Compound & Symmetry & Case & Method & Hole effective mass m$_{h}$* harmonically averaged over directions [m_0] \\
\hline
InAl2F9 & P4/mmm & at 1.5 GPa & LDA & 2.753 \\